Calculated properties

[DFT (r2SCAN)] AuCuSn2 [P-6m2], (11-20) surface plane, t_film = 10.8 Å: work function Φ = 4.40 eV
[DFT (PBEsol)] filled skutterudite LaOs4P12, Sb-on-P substitution, 1 of 24 replaced (remark: doubtful): density of states within about 0.4 eV of the Fermi energy = 0.226 states/eV per atom
[DFT (PBEsol)] AgGaSeS [I212121]: ρ = 5.326 g/cm^3, nearest-neighbor distance averaged over all atoms = 2.377 Å, length of lattice vector a = 5.675 Å, cell parameter along the b axis = 5.872 Å, c lattice constant = 10.80 Å, average distance from S to its 4 nearest neighbors = 2.399 Å
[DFT (PBE)] NiAg [P-6m2], (11-20) surface plane, t_film = 8.2 Å: work function Φ = 4.22 eV
[rev-vdW-DF2] ordered Ta0.25Nb0.75SSe [P3m1], neutral Nb vacancy defect (site 1 of 3), 36-atom host supercell (remark: doubtful): density of states within about 0.4 eV of the Fermi energy = 0.602 states/eV per atom
[PET-OMAD-S (machine-learned potential)] Cd5S4Se [R3m]: E_form = -0.62 eV atom⁻¹
[PBE+D3(BJ)] alpha-SnO, neutral interstitial H atom, supercell size: 32 atoms, chemical potential limit: Sn-rich: energy of formation = 1.23 eV
[DFT-LDA] GaBP2 [R3m]: length of lattice vector a = 3.488 Å, c lattice constant = 17.47 Å, ρ = 3.857 g/cm^3, nearest-neighbor distance averaged over all atoms = 2.057 Å, smallest interatomic separation = 1.946 Å
[DFT (PBE)] ordered Zn0.5Hg0.5S0.5Te0.5 [R3m]: length of lattice vector a = 4.316 Å, c lattice constant = 20.93 Å
[PBE+D3(BJ)] Li2ReCl6 [R-3], sheet, 1 layer: cleaving energy = 0.21 J/m^2
[WC] In2GaP3 [Imm2]: calculated lowest direct bandgap = 0.745 eV
[DFT (PBEsol)] TiO2-II [Pbcn], (001) surface, 9.8 Å film: nearest-neighbor distance averaged over all atoms = 1.827 Å, film thickness measured between the outermost atomic centers = 8.910 Å, smallest interatomic separation = 1.806 Å
[DFT-LDA] HfZrC [Pmn21]: atomic volume = 16.0 A^3/atom
[DFT (PBE)] TaW [Cmmm], (100) surface plane, t_film = 9.6 Å: density of states within about 0.2 eV of the Fermi energy = 1.167 states/eV per atom
[PBE+D4] MgLuIn3Ga3 [P-4m2]: density of states within about 0.4 eV of the Fermi energy = 0.427 states/eV per atom
[SCAN] rhombohedral MoS2, two-dimensional (2D) nanosheet, 2-layer: harmonic mean of the directional hole effective masses = 0.940 m_e
[DFT (PBEsol)] ordered Zr0.5Ti0.5Si2 [C2/m], (110) surface plane, t_film = 7.0 Å: surface energy per unit area = 2.09 J/m^2
[PET-OMat-S (machine-learned potential)] W2P3N [Cm]: VRH shear modulus G = 86.19 GPa, Young's modulus (Voigt–Reuss–Hill average) = 221.6 GPa, maximum zone-centre vibrational frequency of the computational cell = 647.3 cm⁻¹, ΔH_mix relative to WN2 (P-6m2) and WP2 (P-6m2) = 125.5 meV/atom, VRH Poisson's ratio = 0.286, aggregate compressional wave velocity V_P = 5.667 km/s
[DFT (PBE)] cubic CdSe [F-43m], (110) surface plane, t_film = 13.1 Å: IP = 5.69 eV [expt.: CdSe (phase not stated): ionisation energy = 6.62 eV (single crystal, (110) face, 1x1 surface)]
[PET-OMAD-S+D3(BJ) (machine-learned potential)] epsilon-InSe, two-dimensional (2D) nanosheet, 1L: cleaving energy = 0.50 J/m^2
[DFT (PBEsol)] ScTaC2 [R-3m], Ti-on-Ta substitution, 1 of 7 replaced: length of lattice vector a = 3.169 Å, c lattice constant = 15.75 Å, mean dopant-site bond length (CN = 6) = 2.201 Å, ΔV_atom/V_atom = -0.454 %
[PET-OMat-S (machine-learned potential)] WP2 [Cmc21]: E_form = -0.37 eV atom⁻¹
[PET-OMAD-S (machine-learned potential)] SiGe5C6 [P31m], N-on-C substitution (site 2 of 3), 1 of 18 replaced: ΔE_sub = -1.09 eV
[DFT (PBEsol)] VTiSi2 [Cmmm], Y-on-vanadium substitution, 1 of 8 replaced: ΔE_sub = 0.08 eV
[MACE-MPA-0 (machine-learned potential)] Y3LuAl2O9 [P31m]: E_form = -3.40 eV atom⁻¹
[DFT (PBE)] Ag4In7Bi [Amm2], Cd substituting for In (site 2 of 5), 3.57% Cd (remark: doubtful): density of states within about 0.4 eV of the Fermi energy = 0.378 states/eV per atom
[DFT-LDA] CoAuCuIn [F-43m], (110) surface plane, t_film = 4.3 Å (remark: doubtful): spin polarisation near the Fermi level = -67.56 %, largest on-site spin moment = 1.089 μB
[DFT-LDA] HfSnS4 [P2/m], Nb-on-Hf substitution, biaxial ε_∥ = +1.5% in (100) (parent hex. {0001}), 1/4 substitution (remark: doubtful: it includes the strain energy of another functional's geometry): ΔE_sub = 1.69 eV
[HSE06@PBE] anatase-type ZrO2, (001) surface plane, t_film = 13.3 Å: calculated energy gap = 5.10 eV [expt.: ZrO2 (phase not stated): band gap = 5.8 eV (gate oxide)]
[DFT (PBEsol)] ordered Sn0.25Ge0.125Si0.625 [R3m], B-on-Si substitution (site 5 of 5), 1 of 20 replaced: calculated HOMO-LUMO gap = 0.000 eV
[DFT (r2SCAN)] Hf2IrPtSi2 [Pmc21], neutral Si self-interstitial, 24-atom host supercell: density of states within about 0.4 eV of the Fermi energy = 0.303 states/eV per atom
[WC] rock salt CsCl, (001) surface plane, t_film = 10.4 Å (remark: doubtful: it includes the strain energy of another functional's geometry): surface energy per unit area = 0.09 J/m^2